When cubic InN(1 1 0) (5.3 Å slab) is calculated with PBEsol, the E_vac − E_CBM is 4.61 eV. In experiments on InN (P63mc), the electron affinity is 5.8 eV (approximate).
When In5GaAs6 (space group Cm, No. 8) is calculated with LDA (remark: doubtful: it includes the strain energy of another functional's geometry), the ΔEf is -0.23 eV atom⁻¹.
When a sheet of NbSSe (space group R3m) (3 layers) is calculated with PBE+D3(BJ) (remark: doubtful), the work function φ is 5.83 eV.
When hcp Al(10-10) (space group P63/mmc, No. 194) (4.9 Å slab) is calculated with EAM (force field), the surface energy σ is 0.90 J/m^2. Measurements on Al (Fm-3m) find a mean surface energy of 1.08 J/m² (solid at melting point).
When Ni2GeSi (space group P21/m, No. 11) is calculated with PBEsol, the cell parameter a is 5.225 Å, the unit cell dimension b is 3.368 Å, the lattice parameter c is 5.659 Å, the ρ is 7.272 g/cc, the average nearest-neighbour interatomic distance is 2.290 Å and the lattice parameter β (conventional cell) is 90.11 deg.
When Zr3WRu2Si3 (space group Amm2, No. 38) is calculated with PBE, the atomic volume is 16.3 Å³/atom.
When GeSi2O6 (space group C2, No. 5) is calculated with PBE0@PBE, the calculated electronic band gap is 7.57 eV.
We ran rVV10 on Hf2S3Se (space group Cm, No. 8) and found that its incompressibility is 39 GPa.
When 2H-CuGaO2(11-20) (space group P63/mmc, No. 194) (4.5 Å slab) is calculated with PBE, the surface energy σ is 0.93 J/m^2.
When Y2C electride (space group R-3m, No. 166) is calculated with r2SCAN, the cell parameter a is 3.619 Å, the lattice parameter c is 18.38 Å, the ρ is 4.537 g/cc, the average nearest-neighbour interatomic distance is 2.486 Å and the minimum interatomic distance is 2.486 Å. When it is measured, a = 3.617, c = 17.96 Å (anti-CdCl2 type).
When hcp Rh(11-20) (8.2 Å slab) is calculated with PBE, the D(E) averaged from about 0.2 eV below to about 0.2 eV above EF is 1.636 states/eV per atom.
We ran HSE06@PBE on Al3P2As(11-20) (space group P3m1, No. 156) (5.9 Å slab) and found that its E_vac − E_CBM is 4.92 eV.